Calculated properties

SiO2 (amorphous, surface OH: 4.1 nm⁻²), band of the bend of OH bonded to Si (mixed with the Si-O stretch of OH bonded to Si; motion of the slab's own bonds; the highest in wavenumber of 3 such; one mode per cell) at the reacting site before the step O-H* + O-MoOCl3* → (O)2MoOCl2* + HCl (earlier: MoOCl4 binds at O-H and loses Cl as HCl), cell area 1.5 nm² by DFT-PBEsol (remark: such values missed their lab check in r2SCAN+rVV10; one small patch, and a learned potential made the glass) -> harmonic vibrational frequency 968 cm-1